Simulation summary

When Cu-for-Si substitution at the (110) twin boundary of MnP-structure NiSi (GB solute coverage = 1.47 atoms nm⁻²) is calculated with DFT (r2SCAN) (remark: not checked against measurements), the lowest segregation energy relative to the same kind of site in bulk NiSi (negative if bound) is -0.66 eV.